Simulation summary

formula & space group & system & theory & remark & result \\
\hline
BF$_{3}$ adsorbed on the Pt (111) facet & - & - & rev-vdW-DF2 & this method missed its lab check & energy of adsorption (negative = exothermic) -0.20 eV; ΔE$_{form}$ with HF, BH$_{3}$ and H$_{2}$ gases as the energy reference -4.35 eV \\
GaN(0001), 3/4 OH- and 1/4 H$_{2}$O-terminated at the surface Ga atoms & - & reaction O-H* + Si2Cl6 → O-Si(SiCl3)Cl2* + HCl (first ligand exchange; SiCl3 = trichlorosilyl), 1.05 nm² surface cell & RPBE//r2SCAN+rVV10 & r2SCAN+rVV10 missed its lab check on barriers; the polar slab has an unscreened field & E$_{TS}$ − E(separated reactants) 1.39 eV; overall barrier height, largest energy difference between any state and a later, higher one, counting desorption 1.39 eV \\
hydroxylated (0001) slab of hexagonal La$_{2}$O$_{3}$ (OH coverage: 10.0 nm⁻²) & - & C atom (in C4H10AlO; bonded to H, O and 2 C) of the adsorbed product of the step O-H* + AlMe2(OiPr) → O-AlMe(OiPr)* + CH4, adsorbed at a surface density of 0.83 × 10¹⁴ per cm² & HSE06 ΔSCF on r2SCAN+rVV10 geometries & not checked against measurements; one of several forms of this termination; the surface is metastable, as it has a lower form; the product may have lower forms; a little less sure, as it converged slowly & C 1s binding energy shift relative to C bonded to H, O and 2 C in gas-phase AlMe2(OiPr) -1.51 eV \\
α-cristobalite SiO2(101) with 2.4 OSiMe3 and 2.4 OH per nm² & - & C atom (in a molecule with no bond to the surface; bonded to 2 O and C) of intact adsorbed CF3COOH, coverage 0.61 per nm² & PBEsol ΔSCF on r2SCAN+rVV10 geometries & its lab check passed, but had no case like this; one of several forms of this termination; at best metastable, as a reacted form is lower; less sure, as electrons probably drifted into a level that the hole pulls down & BE(C 1s) relative to E$_{vac}$ of the surface prior to adsorption (single-line experimental calibration) 294.74 eV \\
a shorted capacitor of polar (Pca21) ZrO2 (111) between Ru(0001) electrodes & - & 6 cation planes thick, hcp Ru strained to fit the film, abrupt single-domain model, polarization counted from cubic fluorite, with 1 O removed for each outermost cation at its top interface, polarized away from the top interface & r2SCAN+rVV10 & not checked against measurements & polarization along the film normal for the mid-film structure at zero electric field, with respect to cubic fluorite 38.0 μC/cm2; electric displacement at the centre of the film 39.3 μC/cm2; out-of-plane lattice strain in the center of the film relative to bulk under the same in-plane strain -0.1 %; average out-of-plane polar off-centering of cations relative to anions in the bulk 0.17 Å \\
anatase (titanium(IV) oxide) & - & N$_{O}$-Y$_{Ti}$, global-minimum configuration found for each charge state & HSE & an unsure charge correction; the pair may not be bound; the supercell may bias an open shell's anisotropy; its two charges lie on unlike sites or axes; not checked against measurements & CTL (+1/-2) referenced to the valence band edge, cell volume changed hydrostatically by +1.5% 2.471 eV; ε(+1/-2) − E$_{VBM}$ at +2% biaxial (001) strain 2.392 eV; defect level E(+1/-2) − E$_{v}$ in the most stable orientation, uniaxially stressed along [100] to +1% strain 2.446 eV \\
regular Si-Si bond with added H and OH near the interface of Si4O5N2 on Si(001) & - & 0.1 Å from interface 2 on the amorphous Si$_{4}$O$_{5}$N$_{2}$ side & HISS & one site in one model; a metastable level in HSE06; a lower structure may be missing; its depth differs with its charge; the same calculation in HSE06 missed its lab check & ε(+2/+1) − E$_{VBM}$, Si 0.16 eV \\
4H-carborundum & P6$_{3}$mc, hexagonal & Al$_{Si}$-Cl$_{C}$, 4H polytype, charge +1, spin 1/2, on the hexagonal site of C and the hexagonal site of Si, about Cs symmetry, nucleus: Cl with 3 Si at 2.24 to 2.48 Å and 1 Al at 2.30 Å, part of the defect, 2.48 Å from the atom with the most spin & HSE & the isotropic part lacks core polarization; in a test radical the isotropic part was over 25% off the all-electron value & isotropic hyperfine parameter A$_{iso}$ of chlorine-35 68.3 MHz; A$_{aniso}$(³⁵Cl) (A∥ = A$_{iso}$ + 2A_aniso) 1.91 MHz \\
gas-phase dissociative ionization e⁻ + TeH(OtBu) → Te(OtBu) + H⁺ + 2 e⁻ & - & - & B2GP-PLYP-D3(BJ)//ωB97X-D3(BJ) & not checked against measurements & thermodynamic threshold (T = 0 K) 16.08 eV \\
wurtzite Zn$_{0.67}$Mg$_{0.33}$O:Ga with 4.17% cation-site substitution and 2.08% of cation sites vacant for charge compensation & - & zero pressure, single Zn$_{29}$Mg$_{16}$Ga$_{2}$O$_{48}$ SQS realization, lowest switching path found with all atoms free to move independently, 48 f.u. & GGA-PBEsol & not checked against measurements & transition-state energy for polarization switching, relative to the initial polar state 41.8 meV per formula unit \\
amorphous Ta2O5 between TiN(001) electrodes with 5.2 more O per nm² & - & N atom (bonded to 4 Ti at 1.95 to 2.04 Å; 2.8 Å from the defect's centre; in the electrode's outer plane) at interstitial O (1.8 Å into the amorphous Ta2O5 from the electrode's outer plane) in a stack & PBEsol ΔSCF on r2SCAN geometries & atoms' shifts narrowly missed their lab check; one small model of the interface; includes a wider rearrangement of the stack; atoms move off their sites & N 1s CEBE (zero at E$_{F}$, scale calibrated to one measured line) 396.14 eV; N 1s core-level shift (CLS) referenced to the mean binding energy within the electrode in the absence of the defect -1.34 eV; initial-state component of the N 1s binding-energy shift, referenced to the average peak position inside the electrode in the defect-free structure -1.22 eV; final-state shift ΔE$_{final}$(N 1s) from the defect-free electrode-interior average -0.12 eV \\
amorphous In-Ga-O with In:Ga = 1:1 & - & In atom (with a share of the trapped electrons; neighbours O at 2.13, 2.14, 2.24 and 2.35 Å; nearest metal In at 2.79 Å; 2.84 Å from the defect) at interstitial H (charge -1; as a hydroxyl; nearest metals Ga at 2.6 Å, In at 2.7 Å, In at 2.9 Å, In at 2.9 Å and Ga at 2.9 Å) & HSE06 on r2SCAN geometries & such values missed their lab check, which had only other elements; a learned potential made the glass; metals trap two of the electrons, and in HSE06 such forms are almost never as stable as charge +1 & ¹¹⁵In C_Q -268 MHz; quadrupole asymmetry parameter η 0.49 \\